DFT results

crystal, symmetry, system, method, "near-Fermi-level density of states (DOS, window half-width ≈ 0.2 eV) [states/eV per atom]"
Sc2NO, C2/c, "(001) surface, 11.1 Å film", r2SCAN+D3(BJ), 0.313